When a (110) film of SrTe (about 9 Å thick, with Pb for the outermost Sr) is calculated with LDA, the E_vac − E_CBM is 4.49 eV.
We ran PBEsol on the (001) surface of GeO2 [I41/amd] (9.1 Å film) and found that its E_vac − EF is 6.66 eV. In experiments on GeO2 (rutile, P42/mnm), the work function is 5.5 eV.
We ran PBE+D3(BJ) on an As_S center (site 3 of 4) in Sn2S2SeTe [P3m1, No. 156] (1/12 substitution) and found that its unit-cell parameter a is 3.794 Å, its c lattice constant is 24.16 Å, its avg. dopant–NN distance (3 neighbors) is 2.693 Å and its per-atom volume change ΔV/V0 is -0.057 %.
When a (0 0 1) slab of PdSb2 [Pa-3, No. 205] (13.1 Å thick film) is calculated with PBE, the mean NN distance is 2.656 Å, the vertical distance between the film's topmost and bottommost nuclei is 11.03 Å and the shortest interatomic distance d_min is 2.632 Å.